Simulation summary

Hf(HBr)(NH) on Hf/N-terminated HfN(100) | rev-vdW-DF2 (remark: the program warned about an electronic state; a pose with a barely broken bond is lower; some starts fell apart, so it may be short-lived) | shortest Hf-N distance (adsorbate Hf, surface N) 2.10 Å | shortest Hf-Hf bond length at the adsorbate/surface interface 3.06 Å | shortest N-Hf distance (adsorbate N, surface Hf) 2.11 Å | r(Hf–Br) within the adsorbate 2.65 Å | r(Br–H) within the adsorbate 1.66 Å | r(Hf–N) within the adsorbate 1.97 Å